At the LC-ωPBE-D3(BJ)/SMD//B3LYP-D4 level, the aqueous cleavage of the Si-O bond of SiF2-O in the ring SiF2O(SiH2O)4 (a cluster model of SiO2) by F⁻ (3 further explicit waters, etchant at 1 mol/L, associative path) (remark: this method missed its lab check; the change with temperature is unreliable) shows a log10 of the Eyring rate constant per bond (s⁻¹) at 80 °C and 1 M etchant of 5.5.
According to ωB97M-V/C-PCM//B3LYP-D4, F⁻-assisted hydrolysis of the Ge–Si bond in GeH2(SiH3)-SiH3 (SiGe cluster model) in aqueous solution (3 further explicit waters, etchant at 1 mol/L, direct path with no adduct) (remark: this method missed its lab check; the change with temperature is unreliable; rough, as its top isn't a saddle; ωB97M-V's barriers for Ge and SiGe are far above those from measured etch rates) has a log10 of the Eyring rate constant per bond (s⁻¹) at 80 °C and 1 M etchant of -13.3.
According to PBE0-D3(BJ)/SMD//B3LYP-D4, hydrolytic Si–O cleavage facilitated by aqueous H2PO4⁻ in a Si(OSiH3)(OH)2-OSiH3 cluster representing SiO2 (3 further explicit waters, etchant at 1 mol/L, associative path) (remark: this method missed its lab check; the change with temperature is unreliable) has a log10 of the Eyring rate constant per bond (s⁻¹) at 80 °C and 1 M etchant of 2.3 and a log10 of the Eyring rate constant per bond (s⁻¹) at 160 °C and 1 M etchant of 2.3.
According to ωB97M-V/C-PCM//B3LYP-D4, In-Sb bond oxidation in an aqueous medium with H2O2 as the oxidizing agent (InSb represented by an InCl2(H2O)-SbH2 cluster) (3 further explicit waters, etchant at 1 mol/L, multistep oxidation) (remark: this method missed its lab check; the change with temperature is unreliable; B3LYP-D4 and ωB97M-V disagree, so the saddle may be misplaced; probably too high, as this functional overestimates saddles with a long O-O bond; the metal has fewer neighbors than in many solids, so may react far more easily than its film; the metal may hold too few waters; ωB97M-V's barriers on metals are below measured ones) has a log10 of the Eyring rate constant per bond (s⁻¹) at 80 °C and 1 M etchant of -6.2.
At the DLPNO-CCSD(T)/CBS//B3LYP-D4 plus ωB97M-V/SMD solvation level, the aqueous cleavage of the Si-O bond of Si(CH2Cl)(OH)2-OSiH3 (a cluster model of a low-k film or a silane's monolayer) by F⁻ (3 further explicit waters, etchant at 1 mol/L, associative path) (remark: this method missed its lab check; the change with temperature is unreliable) shows a log10 of the Eyring rate constant per bond (s⁻¹) at 80 °C and 1 M etchant of 1.5.
According to ωB97M-V/C-PCM//B3LYP-D4, NH2O⁻ attack on a Si(OSiH3)F2-OSiH3 cluster representing SiO2 with Si–O bond rupture in aqueous medium (3 further explicit waters, etchant at 1 mol/L, associative path) (remark: this method missed its lab check; the change with temperature is unreliable) has a log10 of the Eyring rate constant per bond (s⁻¹) at 80 °C and 1 M etchant of 1.4.
At the LC-ωPBE-D3(BJ)/SMD//B3LYP-D4 level, the aqueous etch step in which water, assisted by H3PO4, cleaves the Si-Si bond of the Si cluster model SiH(SiH3)2-SiH3 (3 further explicit waters, etchant at 1 mol/L, associative path) (remark: this method missed its lab check; the change with temperature is unreliable) shows a log10 of the Eyring rate constant per bond (s⁻¹) at 80 °C and 1 M etchant of -14.1 and a log10 of the Eyring rate constant per bond (s⁻¹) at 160 °C and 1 M etchant of -11.0.
At the LC-ωPBE-D3(BJ)/SMD//B3LYP-D4 level, the aqueous cleavage of the Si-N bond of Si(CH2SiH3)(OH)2-NHSiH3 (a cluster model of SiCN) by HF2⁻ (3 further explicit waters, etchant at 1 mol/L, associative path) (remark: this method missed its lab check; the change with temperature is unreliable; ωB97M-V's Si-N barriers are far below those from measured etch rates) shows a log10 of the Eyring rate constant per bond (s⁻¹) at 80 °C and 1 M etchant of 1.2.